First-principles data

Within r²SCAN+D4, an Ac2S2Te(11-20) slab [No. 164] (9.7 Å film) is found to have a γ_surf of 0.77 J m-2.